Simulation summary

InCu3Mg2 (space group #65) was studied in GGA-PBEsol (remark: without LO-TO splitting), where its highest phonon wavenumber at q = 0 (without LO–TO splitting) equals 290 cm⁻¹.
In3Ni2IrMg3 (space group #189) was studied in MACE-MPA-0 (machine-learned potential) (remark: without LO-TO splitting), where its highest phonon wavenumber at q = 0 (without LO–TO splitting) equals 288 cm⁻¹.
AlTeSe (space group #1) (in the ScTeSe lattice) was studied in GGA-PBEsol (remark: without LO-TO splitting), where its highest phonon wavenumber at q = 0 (without LO–TO splitting) equals 367 cm⁻¹.
Within r²SCAN, Pd2RhIn3 (space group P-3m1) (remark: without LO-TO splitting) is found to have a highest phonon wavenumber at q = 0 (without LO–TO splitting) of 163 cm⁻¹.
CF5NS2 (space group #2) (P = 2 GPa) was studied in MACE-MPA-0+D3(BJ) (machine-learned potential) (remark: without LO-TO splitting), where its highest phonon wavenumber at q = 0 (without LO–TO splitting) equals 1909 cm⁻¹.
Within HSE, Ni2GeO4 (space group #227) (biaxial ε_∥ = -2%, (001) plane) (remark: without LO-TO splitting) is found to have a highest phonon wavenumber at q = 0 (without LO–TO splitting) of 792 cm⁻¹.
RuSi (space group #71) was studied in HSE (remark: without LO-TO splitting), where its highest phonon wavenumber at q = 0 (without LO–TO splitting) equals 506 cm⁻¹.
Ti3Ge (space group #63) was studied in GGA-PBEsol (remark: without LO-TO splitting), where its highest phonon wavenumber at q = 0 (without LO–TO splitting) equals 290 cm⁻¹.
Within r²SCAN, RbCs3S2 (space group #115) (P = 0.5 GPa) (remark: without LO-TO splitting) is found to have a highest phonon wavenumber at q = 0 (without LO–TO splitting) of 182 cm⁻¹.
Within PET-OMat-S (machine-learned potential), In2ZnSe4 (space group #111) (+2% biaxial (001) strain at constant perpendicular cell length) (remark: without LO-TO splitting) is found to have a highest phonon wavenumber at q = 0 (without LO–TO splitting) of 194 cm⁻¹.
Within HSE, InLuY2Mg2 (space group #164) (biaxial ε_∥ = -1.5%, (0001) plane) (remark: without LO-TO splitting) is found to have a highest phonon wavenumber at q = 0 (without LO–TO splitting) of 240 cm⁻¹.
MoW2GeC4 (space group #156) was studied in GGA-PBEsol (remark: without LO-TO splitting), where its highest phonon wavenumber at q = 0 (without LO–TO splitting) equals 734 cm⁻¹.